First-principles data

1. SiF₂CH₃/Ru(0001) adsorption system: rev-vdW-DF2 shortest Si–Ru bond length between adsorbate and surface 2.37 Å, length of the C–H bond in the adsorbed state 1.10 Å, length of the C–Si bond in the adsorbed state 1.86 Å, length of the Si–F bond in the adsorbed state 1.67 Å